Computed values

zirconium zinc antimonide (Zr5ZnSb2) (space group I4/mcm)
functional: r2SCAN
cell volume per atom: 21.4 A^3/atom

Mg2Zn2Te3Se (space group C2)
functional: HSE06
calculated energy gap: 2.67 eV

Nb2Au (space group I4/mmm)
functional: r2SCAN
cell volume per atom: 17.9 A^3/atom

Ta5P6 (space group P63/mcm), (11-24) surface
functional: r2SCAN
workfunction: 4.58 eV